Computed values

Q: What does r2SCAN + SOC give for Cs4LaAc3S8 [R-3m]?
A: The valence spin splitting is 0.00 meV, the valence spin splitting coefficient α is 0.00 eV Å, the conduction spin splitting is 0.00 meV and the conduction spin splitting coefficient α is 0.00 eV Å.

Q: What does r2SCAN + SOC give for C5H3Ag2N2O5V [P-1]?
A: The valence spin splitting is 0.00 meV, the valence spin splitting coefficient α is 0.00 eV Å, the conduction spin splitting is 0.00 meV and the conduction spin splitting coefficient α is 0.00 eV Å.